Simulation summary

[DD-r2SCANH] NaAgF2 (P63/mmc), neutral Ag vacancy, 32-atom cell: theoretical energy gap between occupied and unoccupied states = 3.197 eV, total spin magnetic moment of the cell = 1 μ_B, largest local magnetic moment (spin contribution) = 0.653 μ_B
[rVV10] 1T-TaS2 (P-3m1), sheet, 5 layers: density of states within about 0.2 eV of the Fermi energy = 0.532 states/eV per atom
[SevenNet-0 (machine-learned potential)] Fe-Ir-Co compound Fe3Ir3Co8 (Cmmm): average volume per atom = 11.5 A^3/atom
[HSE06] ordered Hf0.5Ti1.5CAs (P3m1), tungsten atom occupying a titanium lattice site (W_Ti) (site 1 of 3), 1 in every 12 substituted: substitutional energy = 1.27 eV